Computed values

Within r²SCAN+rVV10, a neutral P atom on N's site in AlN (0001̄) face covered with adsorbed hydrogen (H on three top atoms in four, 1.00 nm² cell) (remark: includes a rearrangement of the surface) is found to have a mean length of the P atom's bonds to the host (in the top atomic layer (a covered site)) of 2.29 Å, a mean P–host bond length, layer 1, threefold site of 2.29 Å, an avg. P-host bond length (P in atomic layer 3) of 2.22 Å and a d̄_P-host, fifth atomic layer of 2.22 Å.
Within r²SCAN+rVV10, a neutral P atom on Sb's site in clean (110)-oriented GaSb surface (1.58 nm² cell) is found to have an avg. P-host bond length (top atomic layer) of 2.36 Å, a mean P–host bond length with P one atomic layer below the topmost layer of 2.41 Å, an avg. P-host bond length (P in atomic layer 3) of 2.43 Å, a mean host–P bond length, layer 4 of 2.42 Å and an average P–host bond length for P in the sixth atomic layer of 2.42 Å.